Calculated properties

| Crystal | Case | Method | Remark | A_iso(²⁹Si) [MHz] | Anisotropic ²⁹Si hyperfine constant b (A∥ = a + 2b) [MHz] |
|---|---|---|---|---|---|
| silicon-I | Os interstitial, charge 0, spin 1, about Td symmetry, nucleus: Si with 4 Si at 2.32 to 2.35 Å, 4.78 Å from the atom with the most spin, mean of 4 alike | PBEsol on HSE06 geometries | the isotropic part lacks core polarization | 3.78 | 0.17 |